amorphous InGaZnO4 with 6.9 OH per nm², surface O atom (bonded to 2 Ga, and to Sn of the adsorbate; 1.6 Å below the adsorbate-free surface's top heavy atom) beside the adsorbed product of the step O-Sn(NMe2)3* + H2O → O-Sn(NMe2)2(OH)* + HNMe2 (earlier: Sn(NMe2)4 binds at O-H and loses NMe2 as HNMe2), coverage 0.86 per nm² | PBEsol ΔSCF on r2SCAN+rVV10 geometries (remark: its lab check passed, but had no case like this; one small patch, and a learned potential made the glass; the surface is metastable, as it has a lower form; the product may have lower forms) | O 1s BE (vs. E_vac of the adsorbate-free surface, one-point calibration to experiment): 535.24 eV | O 1s binding energy shift relative to the substrate peak: 0.60 eV
hexagonal CdSe, Re substituting for Cd | r2SCAN+rVV10 (remark: the spin is unsure) | number of unpaired electrons in the +3 charge state: 2 | number of unpaired electrons in the +1 charge state: 0.0 | number of unpaired electrons in the 0 charge state: 5 | Re site-projected magnetic moment inside the PAW augmentation sphere, defect charge +3: 1.40 Bohr magnetons | Re site-projected magnetic moment inside the PAW augmentation sphere, defect charge 0: 3.70 Bohr magnetons